First-principles data

- a-Si3N4 with 4.3 NH2/nm² and 4.3 NH/nm², reaction C5H7O2* + H2 → Hacac + H* at a full inhibitor layer of acetylacetone (enol) (bound by Hacac + NH2* → C5H7O2* + NH3; 3.4 per nm²), 1.16 nm² cell, gas at 10 Pa: transition-state theory on HSE06-D3(BJ)//r2SCAN+rVV10 (remark: r2SCAN+rVV10 missed its lab check on layers' densities and losses; a higher saddle may lie on the way; its edge-sharing tetrahedra may be unusually reactive; one patch of a glass that a learned potential made; the loss may only thin the layer; the slab has a lower form) log10 of net reaction events per site per second at 150 °C, disregarding competing reactions -21.3, log10 of net reaction events per site per second at 250 °C, disregarding competing reactions -16.7, log10 of net reaction events per site per second at 350 °C, disregarding competing reactions -13.6, log10 of net reaction events per site per second at 450 °C, disregarding competing reactions -11.4
- clean ruthenium (0001) surface, reaction RuO4 → RuO3* + O* at a full inhibitor layer of acetylacetone (enol) (bound by Hacac → C5H7O2* + ½ H2; 2.5 per nm²), less one molecule per cell,, 1.57 nm² cell, gas at 10 Pa: transition-state theory on rev-vdW-DF2//r2SCAN+rVV10 (remark: not checked against measurements; other bonds change too; with estimated vibrations) log10 of net reaction events per site per second at 150 °C, disregarding competing reactions 4.3, log10 of net reaction events per site per second at 250 °C, disregarding competing reactions 4.3, log10 of net reaction events per site per second at 350 °C, disregarding competing reactions 4.2
- amorphous SiO2 with 4.1 OH per nm², reaction O-[C4H12NSi]* + Hf(MeCp)2Me2 → O-Hf(MeCp)2Me* + [C4H12NSi]Me (Hf(MeCp)2Me2 = dimethylbis(methylcyclopentadienyl)hafnium) at a full inhibitor layer of bis(dimethylamino)dimethylsilane (bound by SiMe2(NMe2)2 + H* → SiC4H12N* + C2H7N; 2.1 per nm²), less one molecule per cell,, 1.45 nm² cell, gas at 10 Pa: transition-state theory on r2SCAN+rVV10 (remark: not checked against measurements; a higher saddle may lie on the way; from a constrained structure, not a true saddle; one patch of a glass that a learned potential made; the reference layer relaxed to a lower form; the slab has a lower form; the true top may be higher; with estimated vibrations) log10 of net reaction events per site per second at 150 °C, disregarding competing reactions -26.5, log10 of net reaction events per site per second at 250 °C, disregarding competing reactions -21.9, log10 of net reaction events per site per second at 350 °C, disregarding competing reactions -18.8
- a-Al2O3 with a surface OH coverage of 7.2 per nm², reaction [C5H7O2]* + Mo(NMe2)4 → NMe2* + [C5H7O2]Mo(NMe2)3* (Mo(NMe2)4 = tetrakis(dimethylamido)molybdenum) at a full inhibitor layer of acetylacetone (enol) (bound by Hacac + OH* → C5H7O2* + H2O; 3.6 per nm²), less one molecule per cell,, 1.11 nm² cell, gas at 10 Pa: transition-state theory on rev-vdW-DF2//r2SCAN+rVV10 (remark: not checked against measurements; a higher saddle may lie on the way; an unconfirmed saddle; one patch of a glass that a learned potential made; the product can fall back, so it assumes a further step that takes 1 s; the slab has a lower form; with estimated vibrations) log10 of net reaction events per site per second at 150 °C, disregarding competing reactions -30.4, log10 of net reaction events per site per second at 250 °C, disregarding competing reactions -26.4, log10 of net reaction events per site per second at 350 °C, disregarding competing reactions -25.0
- a-HfO2 with a surface OH coverage of 6.7 per nm², reaction O-H* + Ru(tmm)(CO)3 → O-Ru(CO)3(tmm·H)* (Ru(tmm)(CO)3 = tricarbonyl(trimethylenemethane)ruthenium) at a full inhibitor layer of butylphosphonic acid (bound by BuPO3H2 + OH* → PC4H10O3* + H2O; 3.3 per nm²), less one molecule per cell,, 1.19 nm² cell, gas at 10 Pa: transition-state theory on optB88-vdW//r2SCAN+rVV10 (remark: not checked against measurements; a product has no bond to the surface, and might desorb; from a constrained structure, not a true saddle; one patch of a glass that a learned potential made; the product can fall back, so it assumes a further step that takes 1 s; the true top may be higher; with estimated vibrations) log10 of net reaction events per site per second at 150 °C, disregarding competing reactions -6.6, log10 of net reaction events per site per second at 250 °C, disregarding competing reactions -8.1, log10 of net reaction events per site per second at 350 °C, disregarding competing reactions -9.1
- bare W(110), reaction MoCl5 → MoCl4* + Cl* at a full inhibitor layer of (dimethylamino)trimethylsilane (bound by SiMe3(NMe2) → SiC5H14N* + ½ H2; 2.0 per nm²), 1.48 nm² cell, gas at 10 Pa: transition-state theory on rev-vdW-DF2//r2SCAN+rVV10 (remark: not checked against measurements; from a constrained structure, not a true saddle; its electronic state is in doubt; the inhibitors move aside, over an unknown barrier; the product can fall back, so it assumes a further step that takes 1 s; with estimated vibrations) log10 of net reaction events per site per second at 250 °C, disregarding competing reactions -0.8, log10 of net reaction events per site per second at 400 °C, disregarding competing reactions -0.4, log10 of net reaction events per site per second at 550 °C, disregarding competing reactions -0.2
- clean molybdenum (110) surface, reaction [C6H5O]* + MoO2Cl2 → Cl* + [C6H5O]MoO2Cl* at a full inhibitor layer of phenol (bound by phenol → C6H5O* + ½ H2; 2.6 per nm²), 1.54 nm² cell, gas at 10 Pa: transition-state theory on rev-vdW-DF2//r2SCAN+rVV10 (remark: not checked against measurements; from a constrained structure, not a true saddle; the product can fall back, so it assumes a further step that takes 1 s; the top may be a constrained point on the way into the layer; with estimated vibrations) log10 of net reaction events per site per second at 250 °C, disregarding competing reactions -15.9, log10 of net reaction events per site per second at 400 °C, disregarding competing reactions -15.5, log10 of net reaction events per site per second at 550 °C, disregarding competing reactions -15.3